Computed values

Compound  Space group  System  Method  Remark  Result  experimental value
orthorhombic InGaPSb(100) slab  Pmm2  10.5 Å thick film  DFT-r2SCAN  -  mean NN distance 2.513 Å; z_max − z_min of the slab's atomic positions 9.326 Å; minimum distance between any two atoms 2.334 Å  -
tetragonal V5Ga3  I-4m2  -  DFT-PBEsol  without LO-TO splitting  highest Γ-point phonon frequency 333 1/cm  -
Ag2GeTe3  Cmc21  -  r2SCAN+D3(BJ)-ATM  -  electron effective mass m* 0.06 m_e  -
Ti2V2N  P4/mmm  -  PBEsol+DMFT  -  calculated bandgap 0.00 eV  -
tetragonal MgZnGaAl2  I4mm  In on the Al site, 1 out of 10  DFT-PBEsol  -  energy of substitution 0.39 eV  -
cassiterite (SnO2)  -  Se on the Sn site, 1 out of 8  DD-r2SCANH  -  calculated max. energy gap near E_F 3.800 eV; calculated HOMO-LUMO gap 3.800 eV  undoped SnO2 (P42/mnm): band gap 3.6 eV (bulk)
rhombohedral Ca3Lu4O9  R3  neutral Lu self-interstitial, 32-atom supercell, referenced to the pure elements  DFT-r2SCAN  -  E_form 2.05 eV  -
HfZr2Zn3  P4/mmm  -  DFT-PBEsol  -  enthalpy of formation -0.27 eV per atom  -
Mn2Co3Al  Cmmm  (010) surface, 11.9 Å film  r2SCAN+rVV10  -  DOS within ~0.2 eV of E_F 0.678 states/eV per atom; spin polarization P close to the Fermi level 27.54 %; maximum local spin moment 3.534 μB  -
orthorhombic Hf2O  Pnnm  N on the O site, 1 out of 8  DFT-HSE06  -  energy of substitution 1.45 eV  -
tetragonal Y4BiTe3  I4/mmm  -  DFT-r2SCAN  -  average volume per atom 29.9 A^3/atom  -
rhombohedral Sr2Pt6BSb  R-3m  Al on the B site, 1 out of 4  BEEF-vdW  -  DOS within ~0.4 eV of E_F 0.432 states/eV per atom  -